Computed values

DFT-r2SCAN run on (10-11) rhombohedral Sn6Co3NiTe6 surface (R-3) finished: specific surface energy = 0.71 J/m^2
DFT-r2SCAN run on Mn3Co2As5 (P63/mmc), (10-15) surface finished: specific surface energy = 1.11 J/m^2
r2SCAN+rVV10 run on (0001) trigonal MoB2S4 surface (P3m1) finished: specific surface energy = 0.17 J/m^2
DFT-PBEsol run on (101) tetragonal Ba2Sb surface (I4/mmm) finished: specific surface energy = 0.45 J/m^2
DFT-r2SCAN run on (110) triclinic Al2AgF7 surface (P-1) finished: specific surface energy = 0.58 J/m^2
r2SCAN+rVV10 run on (0001) hexagonal La2CsTe3 surface (P6_3/mmc) finished: specific surface energy = 0.44 J/m^2
DFT-r2SCAN run on (001) orthorhombic ZrCa2O4 surface (Pmc2_1) finished: specific surface energy = 1.23 J/m^2
DFT-r2SCAN run on (021) orthorhombic HfGeSi surface (Cmcm) finished: specific surface energy = 1.26 J/m^2
DFT-r2SCAN run on (10-11) rhombohedral Nb7HfAg8O24 surface (R3) finished: specific surface energy = 0.79 J/m^2
DFT-r2SCAN run on (131) tri-alpha-PbO2-type Ta2ZnO6 surface finished: specific surface energy = 1.09 J/m^2
DFT-r2SCAN run on (010) orthorhombic Al2BiLaO6 surface (Cmc2_1) finished: specific surface energy = 1.43 J/m^2
r2SCAN+rVV10 run on (001) triclinic WYCa5O7F5 surface (P1) finished: specific surface energy = 0.94 J/m^2
r2SCAN+rVV10 run on (0001) rhombohedral RbSiH2F3 surface (R3m) finished: specific surface energy = 0.05 J/m^2
DFT-r2SCAN run on LiTlSe2 (I-42d), (001) surface finished: specific surface energy = 0.37 J/m^2
DFT-r2SCAN run on Pt4AlSnGe2 (Cmc21), (110) surface finished: specific surface energy = 0.99 J/m^2
DFT-r2SCAN run on (20-21) hexagonal SnCdSr surface (P-62m) finished: specific surface energy = 0.69 J/m^2
DFT-r2SCAN run on (001) triclinic Al5BeMgAg5Te12 surface (P1) finished: specific surface energy = 0.31 J/m^2
r2SCAN+rVV10 run on (100) monoclinic ZnCs4Se4 surface (P2_1/m) finished: specific surface energy = 0.22 J/m^2
DFT-r2SCAN run on (10-2) monoclinic Zr19Te20 surface (Pm) finished: specific surface energy = 0.93 J/m^2
DFT-PBEsol run on (210) cubic PdBaSi surface (P2_13) finished: specific surface energy = 0.98 J/m^2
r2SCAN+rVV10 run on (02-21) rhombohedral SnNiP2S6 surface (R3) finished: specific surface energy = 0.25 J/m^2
r2SCAN+U run on BeMo2O4 (Pnma), (210) surface finished: specific surface energy = 1.96 J/m^2
DFT-r2SCAN run on Nb2W5C4O2N2 (P63/mmc), (10-10) surface (remark: perhaps lowered by a distortion) finished: specific surface energy = 3.36 J/m^2
DFT-r2SCAN run on LiTl2In3F12 (R-3m), (01-12) surface (remark: perhaps lowered by a distortion) finished: specific surface energy = 0.31 J/m^2